crystal	space group	case	functional	remark	result	lab value
Cd3ZnSe4	Pm	uniaxial strain ε = +2.4% along [100]	PBEsol	-	V/N 27 Å³/atom	-
trigonal GST-225	-	[0001]–[1-100] shear strain: +3.6%	rev-vdW-DF2	-	strain energy 4.306 meV atom⁻¹; shear component of the stress tensor 1.289 GPa	-
InAlO3	P63/mmc	(0001) biaxial strain, ε = -0.75%	r2SCAN	-	harmonic average of the effective mass of holes over crystal directions 1.535 m_e; strain energy 1.604 meV atom⁻¹; average in-plane stress (tensile positive) -2.720 GPa	-
Co6PdGaN2	P4/mmm	-	PBE	-	density of states within about 0.2 eV of the Fermi energy 1.049 states/eV per atom; spin polarisation of the electronic states near the Fermi level -58.90 %; largest atomic spin magnetic moment 1.422 Bohr magnetons	-
CrNiAs2Se6	C2	-	rev-vdW-DF2	-	lattice parameter a 6.462 Å; lattice parameter b 11.19 Å; c 6.421 Å; mass density 5.551 g/cm³; mean nearest-neighbour distance 2.455 Å; angle β between the conventional lattice vectors a and c 108.9 °	-
Hf2Ta3C5	R-3m	uniaxial strain ε = +0.5% along [1-100]	PBEsol	-	calculated band gap 0.0 eV	-
KZn4As3	P4/mmm	-	PBEsol+D3(BJ)	doubtful: it includes the strain energy of another functional's geometry	formation energy from the elements -0.2 eV per atom	-
PbAl2ZrO6	P4/mmm	at 12 GPa	PBEsol	-	calculated band gap 1.7 eV	-
RuWCN	Pmm2	-	PBEsol	-	V/N 10 Å³/atom	-
AuAg	R-3m	-	LDA	-	formation energy from the elements 0.0 eV per atom	Ag0.5Au0.5 (alloy, Fm-3m): formation enthalpy -0.95 kcal/mol (solid solution)
RbKCl2	P4/mmm	uniaxial strain ε = -0.8% along [001]	RPBE	-	calculated minimum direct band gap 5.231 eV	-
CuZnO2	C2/m	-	PBE	-	density of states within about 0.2 eV of the Fermi energy 0.587 states/eV per atom	-
Pb2ZrRuO6	Pmm2	-	SevenNet-l3i5 (machine-learned potential)	without LO-TO splitting	top zone-centre optical mode 707 cm^-1	-
silver subfluoride (Ag2F)	P-3m1	-	PET-OMat-S (machine-learned potential)	-	polycrystalline shear modulus in the Voigt-Reuss-Hill approximation 18.98 GPa; Young's modulus (Voigt–Reuss–Hill average) 52.75 GPa; elastic stiffness coefficient c11 95.27 GPa; elastic stiffness coefficient c12 54.75 GPa; elastic stiffness coefficient c13 68.77 GPa; elastic stiffness coefficient c33 184.0 GPa	-
LaMgBiSb	P4/nmm	-	PET-OMat-S (machine-learned potential)	-	formation energy from the elements -0.7 eV per atom	-
InAl2Sb3	P3m1	-	LDA	-	V/N 30 Å³/atom	-
K3SbTe4	R3c	uniaxial strain ε = -2.4% along [11-20]	PBE	-	c 15.07 Å; mass density 3.841 g/cm³; mean nearest-neighbour distance 3.056 Å; min. Te–1NN distance 2.767 Å; maximum first-shell Te–neighbour separation r_max 2.775 Å; mean ε_trans 1.009 %	-
berlinite aluminum orthophosphate	-	-	PBE	doubtful	harmonic average of the effective mass of holes over crystal directions 3.939 m_e	-
Al2SnO5	Pnma	-	SevenNet-l3i5 (machine-learned potential)	-	polycrystalline shear modulus in the Voigt-Reuss-Hill approximation 55.45 GPa; Young's modulus (Voigt–Reuss–Hill average) 145.1 GPa	-
TiO	P63/mmc	-	PBE	doubtful	density of states within about 0.2 eV of the Fermi energy 0.175 states/eV per atom	-
BaSnO2	Cmc21	-	LDA	doubtful	average electron effective mass 0.53 m_e	-
HgMgSeTe	Pmm2	on the lattice of HgCdSeTe	PBE	-	mean nearest-neighbour distance 2.733 Å; avg. NN distance at the Mg site (4 neighbors) 2.745 Å	-
Zn2HgS2Se	Cm	-	MACE-MPA-0 (machine-learned potential)	-	formation energy from the elements -0.6 eV per atom	-
CrNb2S6	-	isolated sheet	PBE	-	net spin moment 0.4 μB/atom	-